compound & case & method & remark & result \\
\hline
O vacancy with 2 N in place of 2 O beside it near the interface of monoclinic HfO2(001) on amorphous SiO2 & 0.7 Å into the monoclinic HfO2 from interface 1 & HISS & one site in one model; not checked against measurements & passivation reaction energy (negative if exothermic) exchanging atoms with N2 molecules and O2 molecules (Fermi level at mid-gap of monoclinic HfO2) 8.27 eV \\
O vacancy with 2 N in place of 2 O beside it near the interface of amorphous Al$_{2}$O$_{3}$ on amorphous SiO$_{2}$ & 0.6 Å into the amorphous Al2O3 from interface 1 & HSE & one site in one model; includes a wider rearrangement of the stack; not checked against measurements & reaction energy of passivation referenced to N$_{2}$ and O$_{2}$ molecules (exothermic < 0), Fermi level at amorphous Al$_{2}$O$_{3}$ mid-gap 6.66 eV \\